DFT results

SiOF2 in Pnna, No. 52 / r2SCAN+rVV10 / EFG V_zz (Si): 1.22 ×10²¹ V/m² / EFG asymmetry parameter η at the Si site: 0.92 / EFG V_zz (O): 8.59 ×10²¹ V/m² / EFG asymmetry parameter η at the O site: 0.44 / modulus of the oxygen nuclear quadrupole coupling e²Qq/h: 5.32 MHz / O NQR frequency ν_NQR (highest line): 1.54 MHz
Tl2BaMnCl6 in P2_1/c, No. 14 / r2SCAN+U+rVV10 / EFG V_zz (Tl): -3.90 ×10²¹ V/m² / EFG asymmetry parameter η at the Tl site: 0.81 / EFG V_zz (Ba): 4.31 ×10²¹ V/m² / EFG asymmetry parameter η at the Ba site: 0.80 / modulus of the barium nuclear quadrupole coupling e²Qq/h: 24.6 MHz / Ba NQR frequency ν_NQR (highest line): 13.5 MHz
Y3HfNi8 in R3m, No. 160 / r2SCAN / EFG V_zz (Hf): 1.06 ×10²¹ V/m² / EFG asymmetry parameter η at the Hf site: 0.00 / modulus of the hafnium nuclear quadrupole coupling e²Qq/h: 86.3 MHz / Hf NQR frequency ν_NQR (highest line): 18.5 MHz
La2YTaO7 in Cmcm / r2SCAN / EFG V_zz (La): 19.1 ×10²¹ V/m² / EFG asymmetry parameter η at the La site: 0.72 / modulus of the lanthanum nuclear quadrupole coupling e²Qq/h: 95.2 MHz / La NQR frequency ν_NQR (highest line): 19.3 MHz / EFG V_zz (Y): -13.5 ×10²¹ V/m² / EFG asymmetry parameter η at the Y site: 0.79
Cs3TlCe2S6 in C2/m, No. 12 / r2SCAN+rVV10 / EFG V_zz (Tl): 14.2 ×10²¹ V/m² / EFG asymmetry parameter η at the Tl site: 0.38
CsIrZnH6 in P312, No. 149 / r2SCAN / EFG V_zz (Cs): -16.4 ×10²¹ V/m² / EFG asymmetry parameter η at the Cs site: 0.00 / modulus of the cesium nuclear quadrupole coupling e²Qq/h: 1.36 MHz / Cs NQR frequency ν_NQR (highest line): 0.292 MHz / EFG V_zz (Zn): 11.2 ×10²¹ V/m² / EFG asymmetry parameter η at the Zn site: 0.00
Ti3Sn in Cmcm, No. 63 / r2SCAN / EFG V_zz (Sn): 2.34 ×10²¹ V/m² / EFG asymmetry parameter η at the Sn site: 0.97
Na3Y2USe6 in C2/m, No. 12 / r2SCAN+rVV10 / EFG V_zz (Y): 0.57 ×10²¹ V/m² / EFG asymmetry parameter η at the Y site: 0.16
YCo3Zn2 in P6/mmm, No. 191 / r2SCAN / EFG V_zz (Y): -0.23 ×10²¹ V/m² / EFG asymmetry parameter η at the Y site: 0.00 / EFG V_zz (Co): -1.40 ×10²¹ V/m² / EFG asymmetry parameter η at the Co site: 0.92 / modulus of the cobalt nuclear quadrupole coupling e²Qq/h: 14.2 MHz / Co NQR frequency ν_NQR (highest line): 2.77 MHz
Sc2Pd3Ag4 in C2/m / r2SCAN / EFG V_zz (Sc): 1.29 ×10²¹ V/m² / EFG asymmetry parameter η at the Sc site: 0.32 / modulus of the scandium nuclear quadrupole coupling e²Qq/h: 6.86 MHz / Sc NQR frequency ν_NQR (highest line): 1.45 MHz
SrLa4Zn5 in P4/mmm, No. 123 / r2SCAN / EFG V_zz (Sr): -3.04 ×10²¹ V/m² / EFG asymmetry parameter η at the Sr site: 0.00 / modulus of the strontium nuclear quadrupole coupling e²Qq/h: 22.4 MHz / Sr NQR frequency ν_NQR (highest line): 3.74 MHz
Ti4ZnC2S in P-6m2, No. 187 / r2SCAN / EFG V_zz (Zn): -10.4 ×10²¹ V/m² / EFG asymmetry parameter η at the Zn site: 0.00 / modulus of the zinc nuclear quadrupole coupling e²Qq/h: 30.6 MHz / Zn NQR frequency ν_NQR (highest line): 9.17 MHz / EFG V_zz (C): 0.27 ×10²¹ V/m² / EFG asymmetry parameter η at the C site: 0.00
InPTe4 in P-42c, No. 112 / r2SCAN+rVV10 / EFG V_zz (In): -6.02 ×10²¹ V/m² / EFG asymmetry parameter η at the In site: 0.51 / modulus of the indium nuclear quadrupole coupling e²Qq/h: 112 MHz / In NQR frequency ν_NQR (highest line): 18.3 MHz / EFG V_zz (P): 0.46 ×10²¹ V/m² / EFG asymmetry parameter η at the P site: 0.74
C20H15N2OP in P-1, No. 2 / r2SCAN+rVV10 / EFG V_zz (P): -1.54 ×10²¹ V/m² / EFG asymmetry parameter η at the P site: 0.90 / EFG V_zz (O): 8.28 ×10²¹ V/m² / EFG asymmetry parameter η at the O site: 0.07 / modulus of the oxygen nuclear quadrupole coupling e²Qq/h: 5.13 MHz / O NQR frequency ν_NQR (highest line): 1.54 MHz
Sc2V2C3 in C2/m, No. 12 / r2SCAN / EFG V_zz (Sc): 2.04 ×10²¹ V/m² / EFG asymmetry parameter η at the Sc site: 0.16 / modulus of the scandium nuclear quadrupole coupling e²Qq/h: 10.9 MHz / Sc NQR frequency ν_NQR (highest line): 2.32 MHz / EFG V_zz (V): -8.07 ×10²¹ V/m² / EFG asymmetry parameter η at the V site: 0.55
Sc2GeBr2 in R-3m, No. 166 / r2SCAN+rVV10 / EFG V_zz (Sc): 0.185 ×10²¹ V/m² / EFG asymmetry parameter η at the Sc site: 0.00 / modulus of the scandium nuclear quadrupole coupling e²Qq/h: 0.987 MHz / Sc NQR frequency ν_NQR (highest line): 0.211 MHz / EFG V_zz (Ge): -1.76 ×10²¹ V/m² / EFG asymmetry parameter η at the Ge site: 0.00
MnRhPtGa in I-4m2, No. 119 / r2SCAN / EFG V_zz (Ga): -0.69 ×10²¹ V/m² / EFG asymmetry parameter η at the Ga site: 0.00 / modulus of the gallium nuclear quadrupole coupling e²Qq/h: 2.84 MHz / Ga NQR frequency ν_NQR (highest line): 1.42 MHz
Sr2CuAgSb2 in P-6m2, No. 187 / r2SCAN+rVV10 / EFG V_zz (Sr): -0.30 ×10²¹ V/m² / EFG asymmetry parameter η at the Sr site: 0.00 / modulus of the strontium nuclear quadrupole coupling e²Qq/h: 2.21 MHz / Sr NQR frequency ν_NQR (highest line): 0.369 MHz / EFG V_zz (Cu): 6.48 ×10²¹ V/m² / EFG asymmetry parameter η at the Cu site: 0.00
Lu3Au3Sb4 in I-43d, No. 220 / r2SCAN / EFG V_zz (Lu): 5.18 ×10²¹ V/m² / EFG asymmetry parameter η at the Lu site: 0.00 / modulus of the lutetium nuclear quadrupole coupling e²Qq/h: 437 MHz / Lu NQR frequency ν_NQR (highest line): 93.7 MHz / EFG V_zz (Sb): -22.7 ×10²¹ V/m² / EFG asymmetry parameter η at the Sb site: 0.00
Sc2AgAl3 in Fmmm, No. 69 / r2SCAN / EFG V_zz (Ag): 5.94 ×10²¹ V/m² / EFG asymmetry parameter η at the Ag site: 0.02
Y2ScSb2 in P4/mbm, No. 127 / r2SCAN+rVV10 / EFG V_zz (Y): 1.97 ×10²¹ V/m² / EFG asymmetry parameter η at the Y site: 0.37 / EFG V_zz (Sc): -0.85 ×10²¹ V/m² / EFG asymmetry parameter η at the Sc site: 0.00 / modulus of the scandium nuclear quadrupole coupling e²Qq/h: 4.54 MHz / Sc NQR frequency ν_NQR (highest line): 0.973 MHz
C8H10ClNO3 in P-1, No. 2 / r2SCAN+rVV10 / EFG V_zz (N): 2.07 ×10²¹ V/m² / EFG asymmetry parameter η at the N site: 0.39 / modulus of the nitrogen nuclear quadrupole coupling e²Qq/h: 1.02 MHz / N NQR frequency ν_NQR (highest line): 0.869 MHz / EFG V_zz (Cl): 3.64 ×10²¹ V/m² / EFG asymmetry parameter η at the Cl site: 0.97
HfTiW14 in Cmmm, No. 65 / r2SCAN / EFG V_zz (Hf): -1.83 ×10²¹ V/m² / EFG asymmetry parameter η at the Hf site: 0.59 / modulus of the hafnium nuclear quadrupole coupling e²Qq/h: 149 MHz / Hf NQR frequency ν_NQR (highest line): 30.7 MHz / EFG V_zz (Ti): 0.73 ×10²¹ V/m² / EFG asymmetry parameter η at the Ti site: 0.08
Ag4InSb in F-43m, No. 216 / r2SCAN / EFG V_zz (Ag): -10.4 ×10²¹ V/m² / EFG asymmetry parameter η at the Ag site: 0.00 / EFG V_zz (In): 0.00 ×10²¹ V/m² / EFG V_zz (Sb): 0.00 ×10²¹ V/m²